Computed values

crystal	case	theory	remark	result
H interstitial in amorphous In-Ga-Zn-O (In:Ga:Zn = 4:1:1)	sample #4 (174 atoms), Fermi level at the CBM, relative to ½H2	HISS	a learned potential made the glass; not checked against measurements	formation energy of the energetically most favourable site, charge +1 -1.32 eV; formation energy E_f at the most favorable site for charge -1, with the -1 state restricted to the hydride 0.21 eV
interstitial H in amorphous In2O3	180-atom sample no. 7, Fermi level at the conduction band minimum, against ½H2	DD-PBE0	a learned potential made the glass; not checked against measurements; corrected for the glass's own relaxation	formation energy of the energetically most favourable site, charge +1 -1.07 eV
oxygen vacancy, low-density amorphous InGaZnO4, 5.24 g/cc	sample #6 (168 atoms), Fermi level at the CBM, relative to ½O2	HSE06 hybrid DFT	a learned potential made the glass; not checked against measurements; corrected for the glass's own relaxation	formation energy of the energetically most favourable site, charge +2 2.71 eV
interstitial H in amorphous In-Zn oxide (In:Zn = 1:2)	156-atom sample no. 6, Fermi level at the conduction band minimum, against ½H2	HSE06 (relaxed in HSE06)	a learned potential made the glass; not checked against measurements; includes a lasting rearrangement of the glass	ΔE_f of OH adjacent to two trapped electrons at its lowest-energy site (q = -1) 0.60 eV
interstitial H in amorphous In-Ga-Zn oxide (In:Ga:Zn = 4:2:3)	168-atom sample no. 6, Fermi level at the conduction band minimum, against ½H2	HSE06 (relaxed in HSE06)	a learned potential made the glass; not checked against measurements; includes a lasting rearrangement of the glass	ΔE_f of OH adjacent to two trapped electrons at its lowest-energy site (q = -1) 0.23 eV
H interstitial in amorphous In-Ga-Zn-O (In:Ga:Zn = 1:4:1)	sample #5 (174 atoms), Fermi level at the CBM, relative to ½H2	r2SCAN meta-GGA	a learned potential made the glass; not checked against measurements	formation energy of the energetically most favourable site, charge +1 -1.09 eV; formation energy E_f at the most favorable site for charge -1, with the -1 state restricted to the hydride 0.59 eV
H interstitial in amorphous In-Ga-Zn-O (In:Ga:Zn = 2:3:1)	sample #5 (174 atoms), Fermi level at the CBM, relative to ½H2	DD-PBE0	a learned potential made the glass; not checked against measurements	formation energy of the energetically most favourable site, charge +1 -0.66 eV; formation energy E_f at the most favorable site for charge -1, with the -1 state restricted to the hydride 0.20 eV
interstitial H in non-crystalline In-Ga oxide of metal ratio In:Ga = 3:1	sample #3 (180 atoms), Fermi level at the CBM, relative to ½H2	DD-PBE0	a learned potential made the glass; not checked against measurements	formation energy of the energetically most favourable site, charge +1 -1.05 eV; formation energy E_f at the most favorable site for charge -1, with the -1 state restricted to the hydride 0.90 eV; ΔE_f of OH adjacent to two trapped electrons at its lowest-energy site (q = -1) 0.34 eV
O vacancy in amorphous In–Zn–O with a cation ratio In:Zn of 2:1	sample #5 (168 atoms), Fermi level at the CBM, relative to ½O2	HSE06 (relaxed in HSE06)	a learned potential made the glass; not checked against measurements	formation energy of the energetically most favourable site, charge 0 2.28 eV
interstitial H in amorphous In-Ga-Zn oxide (In:Ga:Zn = 1:3:2)	168-atom sample no. 5, Fermi level at the conduction band minimum, against ½H2	HSE06 hybrid DFT	a learned potential made the glass; not checked against measurements; includes a lasting rearrangement of the glass	ΔE_f of OH adjacent to two trapped electrons at its lowest-energy site (q = -1) 0.33 eV
H interstitial in amorphous In-Ga-Zn-O (In:Ga:Zn = 10:1:1)	sample #5 (177 atoms), Fermi level at the CBM, relative to ½H2	HISS	a learned potential made the glass; not checked against measurements; includes a lasting rearrangement of the glass	ΔE_f of OH adjacent to two trapped electrons at its lowest-energy site (q = -1) -0.03 eV
O vacancy in amorphous In–Zn–O with a cation ratio In:Zn of 1:1	sample #1 (162 atoms), Fermi level at the CBM, relative to ½O2	HISS	a learned potential made the glass; not checked against measurements	formation energy of the energetically most favourable site, charge 0 2.72 eV